Computed values

methyl-functionalized amorphous SiO2 (model of SiOCH) with 2.8 Si-CH3/nm² and 1.4 OH/nm², reaction HexSH → C6H13S* + H* (by S-H scission, opening one of the surface's Si-O bonds; HexSH = hexanethiol), supercell area of 1.45 nm² by HSE06-D3(BJ)//r2SCAN+rVV10 (remark: not checked against measurements; one patch of a glass that a learned potential made; the slab may have a lower form) => E(adsorbed products) − E(separated reactants) 0.77 eV
borosilicate glass (BSG) with 4 B atoms per 15 Si atoms (Si30B8O72 cell), reaction Si-O + H2O → Si-OH + H-O of one molecule with one Si-O bond, site selected as typical, Si–O distance 1.63 Å, first shell of 4 O for the attacked Si and 2 Si for the leaving O, Si–O–Si = 124° by r2SCAN+rVV10 (remark: this method missed its lab check on reaction energies; the glass is a bond-switching model) => Δ_rE relative to the infinitely separated molecule and glass, negative if exoergic 0.25 eV